Formula & Symmetry & Case & Functional & Remark & Result \\
\hline
orthorhombic copper oxide (Cu8O11) & Fdd2 & (110) slab & r²SCAN & - & work function 6.01 eV \\
tetragonal copper beryllium gallium selenide (CuBe2GaSe4) & I-4 & - & r²SCAN & - & shear modulus 43 GPa; Young's modulus 109 GPa \\
orthorhombic N2O3Ti4 & Pmmm & - & r²SCAN & - & density 4.93 g/cm³; energy above competing phases 14 meV/atom; cohesive energy 6.70 eV/atom; states at Fermi level 0.39 per eV per atom \\
tetragonal AsB2Cr5 & I4/mcm & (001) slab & r²SCAN & - & work function 4.63 eV \\
SrMgFe2 & I4/mmm & - & r²SCAN & the magnetic order is undecided & largest atomic moment 2.85 μB; magnetisation 0.64 T; size of the spin polarisation at Fermi level 30 %; lead of parallel spins over the best other order 0.0 meV per magnetic atom \\
triclinic O5SbW & P1 & - & r2SCAN+rVV10 & - & volume 12.4 Å³ per atom \\
monoclinic aluminum ruthenium oxide (AlRuO4) & P2/c & - & r2SCAN+U & - & energy of formation -1.92 eV per atom \\
monoclinic S5Te2 & P2/c & - & r2SCAN+rVV10 & - & density 3.59 g/cm³; energy above competing phases 60 meV/atom; cohesive energy 2.85 eV/atom \\
trigonal strontium mercury arsenide (SrHg2As2) & P-3m1 & - & r2SCAN+rVV10 & - & shear modulus 18 GPa; Young's modulus 50 GPa \\
rhombohedral N3O6Rh & R-3 & - & r²SCAN & - & energy of formation -0.33 eV per atom \\
hexagonal lanthanum ytterbium nitride (LaYb2N3) & P63/mmc & - & r²SCAN & - & net moment 0.00 μB per atom \\
orthorhombic Cs-Pt-Hg compound Cs2PtHg & Cmcm & - & r²SCAN & - & density 7.39 g/cm³; cohesive energy 2.06 eV/atom; states at Fermi level 0.144 per eV per atom \\
Mn3GaN & Pm-3m & - & r²SCAN & - & density 6.52 g/cm³; energy above competing phases -13 meV/atom; cohesive energy 3.87 eV/atom; states at Fermi level 0.53 per eV per atom \\
monoclinic aluminum hafnium selenide (Al2HfSe5) & P21/m & - & r2SCAN+rVV10 & - & volume 25.2 Å³ per atom \\
triclinic iridium oxide (Ir5O8) & P-1 & non-spin-polarized & r²SCAN & - & density 12.64 g/cm³; cohesive energy 5.19 eV/atom; states at Fermi level 0.452 per eV per atom \\
monoclinic BiGeMo & P2/c & - & r2SCAN+rVV10 & - & energy of formation -0.04 eV per atom \\
tetragonal As2SeSn4 & P4/nmm & - & r2SCAN+rVV10 & - & net moment 0.00 μB per atom \\
BaGa2GeTe5 & Ima2 & - & r²SCAN & - & net moment 0.00 μB per atom \\
trigonal nickel aluminum tantalum oxide (NiAlTaO6) & P-31c & - & r2SCAN+U & - & net moment 0.00 μB per atom \\
tetragonal Mg-Pd-Cu compound MgPdCu & P4mm & - & r²SCAN & - & volume 14.3 Å³ per atom \\
cubic CsO3P & P213 & - & r2SCAN0 & - & calculated least direct gap 7.80 eV; density 3.47 g/cm³; energy above competing phases 31 meV/atom \\
monoclinic yttrium magnesium phosphide (Y2Mg3P4) & P2/m & - & r²SCAN & - & density 3.25 g/cm³; energy above competing phases 60 meV/atom; cohesive energy 4.22 eV/atom \\
SrCu2Ni2F12 & Pn-3 & (310) surface & r2SCAN+U & - & surface energy 0.85 J/m² \\
hexagonal Mo3N4P & P63mc & non-spin-polarized & r2SCAN+rVV10 & - & density 7.59 g/cm³; cohesive energy 5.41 eV/atom; states at Fermi level 0.321 per eV per atom \\